Calculated properties

1. La₂Cl₃ in I4/mmm, No. 139: r2SCAN+rVV10 ρ_calc 5.23 g/cm^3, cohesive energy of the solid 4.67 eV per atom, N(E_F) 0.335 per eV per atom
2. Na7Al3O8 in P-1: r2SCAN+rVV10 ρ_calc 2.71 g/cm^3, energy relative to competing phases -10 meV atom⁻¹, cohesive energy of the solid 4.73 eV per atom
3. Nd₄As₅Te₃ in Pm, No. 6: r2SCAN+rVV10 ρ_calc 7.08 g/cm^3, energy relative to competing phases 53 meV atom⁻¹, N(E_F) 0.24 per eV per atom
4. Ti3Mo2Zn in P-3m1: r²SCAN ρ_calc 7.16 g/cm^3, energy relative to competing phases 47 meV atom⁻¹, cohesive energy of the solid 4.60 eV per atom, N(E_F) 0.84 per eV per atom
5. La₂AsO₄(N₃) in P-1, No. 2: r2SCAN+rVV10 ρ_calc 4.50 g/cm^3, cohesive energy of the solid 5.79 eV per atom
6. Ba3SnS4 in R3m: r2SCAN+rVV10 ρ_calc 4.36 g/cm^3, energy relative to competing phases 7 meV atom⁻¹, cohesive energy of the solid 4.79 eV per atom
7. Li₂CaTiO₄ in P3₁21, No. 152: r²SCAN ρ_calc 2.92 g/cm^3, energy relative to competing phases 46 meV atom⁻¹, cohesive energy of the solid 5.57 eV per atom
8. TaNbW in I4mm, No. 107: r²SCAN ρ_calc 14.71 g/cm^3, energy relative to competing phases 21 meV atom⁻¹, cohesive energy of the solid 7.50 eV per atom, N(E_F) 0.95 per eV per atom
9. La2MgSnO6 in R-3: r²SCAN ρ_calc 6.66 g/cm^3, energy relative to competing phases 14 meV atom⁻¹, cohesive energy of the solid 6.05 eV per atom
10. Ag2IrCl6 in R-3: vdW-DF3-opt2 ρ_calc 5.18 g/cm^3, energy relative to competing phases -14 meV atom⁻¹, N(E_F) 1.07 per eV per atom
11. Zr₂H₂O₃ in R-3m, No. 166: vdW-DF3-opt2 ρ_calc 5.05 g/cm^3, energy relative to competing phases 133 meV atom⁻¹
12. RbZn₂(BO₃)Br₂ in R32, No. 155: r²SCAN ρ_calc 3.42 g/cm^3, energy relative to competing phases -2 meV atom⁻¹, cohesive energy of the solid 4.27 eV per atom
13. ZrGe₃ in Cmcm, No. 63: r2SCAN+rVV10 ρ_calc 7.06 g/cm^3, energy relative to competing phases 90 meV atom⁻¹, cohesive energy of the solid 4.95 eV per atom, N(E_F) 0.25 per eV per atom
14. CsRhPt₃P₂ in P4/nmm, No. 129: r²SCAN ρ_calc 10.24 g/cm^3, energy relative to competing phases 35 meV atom⁻¹, cohesive energy of the solid 4.88 eV per atom, N(E_F) 0.27 per eV per atom
15. Fe₃CoN in Pm-3m, No. 221: r²SCAN ρ_calc 7.45 g/cm^3, energy relative to competing phases 133 meV atom⁻¹, cohesive energy of the solid 4.72 eV per atom, N(E_F) 0.96 per eV per atom
16. NbO₂(ClO₂) in Cc, No. 9: r2SCAN+rVV10 ρ_calc 3.63 g/cm^3, energy relative to competing phases 219 meV atom⁻¹, cohesive energy of the solid 4.79 eV per atom
17. TlZnS₂ in P-3m1, No. 164: r2SCAN+rVV10 ρ_calc 6.20 g/cm^3, energy relative to competing phases 59 meV atom⁻¹, cohesive energy of the solid 3.14 eV per atom
18. CaAl₂B₆ in Pbam, No. 55: r²SCAN ρ_calc 3.07 g/cm^3, energy relative to competing phases 125 meV atom⁻¹, cohesive energy of the solid 5.40 eV per atom, N(E_F) 0.12 per eV per atom
19. CuHgSeI in Pna21: r2SCAN+rVV10 ρ_calc 7.07 g/cm^3, energy relative to competing phases 14 meV atom⁻¹, cohesive energy of the solid 2.50 eV per atom
20. NaLaGeSe₄ in P2₁, No. 4: r2SCAN+rVV10 ρ_calc 4.81 g/cm^3, cohesive energy of the solid 4.19 eV per atom
21. RbAuBr₄ in P2₁/c, No. 14: r²SCAN ρ_calc 4.80 g/cm^3, energy relative to competing phases -30 meV atom⁻¹, cohesive energy of the solid 2.47 eV per atom [experiment: RbAuBr4 (phase not stated): density 4.92 g/cm³ (pycnometry)]
22. ZrO(SO₄) in C2/c, No. 15: r2SCAN+D4 ρ_calc 3.56 g/cm^3, energy relative to competing phases 54 meV atom⁻¹
23. BaCuH₃ in I4/mcm, No. 140: r²SCAN ρ_calc 5.51 g/cm^3, cohesive energy of the solid 2.95 eV per atom, N(E_F) 0.049 per eV per atom
24. Li₂BeH₄ in Pna2₁, No. 33: PBEsol ρ_calc 0.73 g/cm^3